When a single C atom adsorbed on Ta(110) is calculated with RPBE (remark: the same calculation in r2SCAN+rVV10 missed its lab check on barriers; the saddle lies beneath the surface), the hopping diffusion barrier in the easiest direction is 1.718 eV.